First-principles data

When the point defect Li_{Ge} (site 2 of 3) in ordered Sn0.5Ge0.5Se (P3m1) (1 in 9) is calculated with r2SCAN, the lattice constant a is 4.051 Å, the lattice constant c is 21.38 Å, the mean distance from the doped site to its 6 nearest neighbours is 2.910 Å and the change in volume per atom is -1.804 %.